Calculated properties

Within r2SCAN with half a core hole, an O atom (neighbours In at 2.06 Å (which has 6 O), In at 2.07 Å (5 O), In at 2.09 Å (5 O)) in amorphous InGaZnO$_4$ quenched at 3 K/ps (non-defective cell, melt-quench realization 2, spectrum broadened by 1 eV, photon energies calibrated using the experimental ZnO peak) (remark: such values missed their lab check; a learned potential made the glass) is found to have a X-ray absorption peak energy E$_p$ (O K edge, 5th of 5 peaks) of 546.5 eV.